Calculations on an O atom (bonded to 2 In and 2 Zn; 3.27 Å from the defect) at an O vacancy (charge +2; the missing O was bonded to 2 In, 1 Ga and 1 Zn; nearest metals Ga at 2.1 Å, In at 2.4 Å, Zn at 2.6 Å, In at 2.8 Å and Zn at 3.2 Å) in amorphous form of InGaZnO<sub>4</sub> with r2SCAN (remark: not checked against measurements; a learned potential made the glass; includes a lasting rearrangement of the glass; without the cell's charged background, about 0.2 eV higher per unit of positive charge; with the core hole its sign may differ) yield an initial-state O 1s binding energy relative to the average for oxygen in the defect-free film of 0.40 eV and an initial-state contribution to the O 1s binding energy shift, referenced to the same atom with no defect present of 0.30 eV.